Q: What does DFT-r2SCAN give for RhIr2Te6 (P-1)?
A: The net moment is 0.0 μB/atom.

Q: What does DFT-r2SCAN give for intermetallic MgTa2Pt2Sn (P-4m2)?
A: The net moment is 0.0 μB/atom.